Calculated properties

- pristine monoclinic ZrO2(-111), surface Zr atom (bonded to 6 O, and to F of the adsorbate; 1.1 Å below the adsorbate-free surface's top heavy atom; one of 2 alike) beside intact adsorbed hexafluorobutadiene, coverage 0.75 per nm²: r2SCAN+rVV10 (remark: at best metastable, as a reacted form is lower) shortest Zr-O bond distance 2.05 Å, longest Zr-O bond distance 2.26 Å, d(Zr–F_ads) 2.51 Å